Crystal; Case; Functional; Remark; Result
amorphous In-Ga-Zn oxide (In:Ga:Zn = 10:1:1); "In atom (bonded to 6 O; 3.66 Å from the defect) (the higher in coupling of 2 such) at an O vacancy holding two H (charge 0; as two H on metals; the missing O was bonded to 4 In; nearest metals In at 2.1 Å, In at 2.2 Å, In at 2.3 Å, In at 2.3 Å and In at 3.4 Å)"; r2SCAN; "such values missed their lab check, which had only other elements; a learned potential made the glass"; "QCC C_Q for In-115 198 MHz; electric field gradient asymmetry parameter 0.72"
amorphous In-Ga-Zn oxide (In:Ga:Zn = 4:1:1); "In atom (bonded to 5 O and 1 H; to 6 O without the defect; 2.14 Å from the defect) at an O vacancy holding one H (charge +1; as H on metal; the missing O was bonded to 3 In and 1 Ga; nearest metals In at 2.2 Å, In at 2.2 Å, In at 2.3 Å, Ga at 2.4 Å and In at 3.1 Å)"; HSE06 on r2SCAN geometries; "such values missed their lab check, which had only other elements; a learned potential made the glass"; QCC C_Q for In-115 -142 MHz
amorphous oxide with a metal composition of In:Ga:Zn = 4:2:3; "In atom (bonded to 5 O; 3.84 Å from the defect) at interstitial H (charge -1; as H on metal; nearest metals Zn at 1.6 Å, Zn at 2.0 Å, Ga at 2.5 Å, In at 3.2 Å and In at 3.2 Å)"; r2SCAN; "such values missed their lab check, which had only other elements; a learned potential made the glass; usually not the lowest form at this charge; the sign means little, as η is near 1"; "QCC C_Q for In-115 89 MHz; electric field gradient asymmetry parameter 0.93"
amorphous form of InGaZnO4; "In atom (bonded to 5 O; 3.60 Å from the defect) at interstitial H (charge -1; as H on metal; nearest metals Ga at 1.7 Å, Zn at 1.7 Å, Zn at 2.8 Å, Ga at 3.1 Å and Zn at 3.2 Å)"; LAK on r2SCAN geometries; "such values missed their lab check, which had only other elements; a learned potential made the glass; usually not the lowest form at this charge"; QCC C_Q for In-115 -283 MHz